When an isolated sheet of ZrPtS2Se2 (isotropic in-plane strain of +3.2%) is calculated with PBE (remark: doubtful), the EA is 5.25 eV.
When an isolated sheet of BiSb5Te9 (uniaxial strain εxx = +2%, x ∥ shortest lattice vector) is calculated with HSE06@PBE, the EA is 4.34 eV.
We ran HSE06 on an isolated sheet of As2SeS2 and found that its EA is 3.42 eV.
We ran LAK on an isolated sheet of TiSnF8 and found that its EA is 6.81 eV.
When an isolated sheet of Pt3TeS2Se3 (isotropic in-plane strain of +2%) is calculated with PBE0@PBE, the EA is 4.01 eV.
We ran PBE on an isolated sheet of vanadium diselenide and found that its EA is 5.34 eV.
When an isolated sheet of Ge2MoCrTe6 (+2% in-plane uniaxial strain perpendicular to the shortest lattice vector) is calculated with rVV10, the EA is 4.92 eV.
When an isolated sheet of WMoSe3Te is calculated with r²SCAN (remark: doubtful), the EA is 4.08 eV.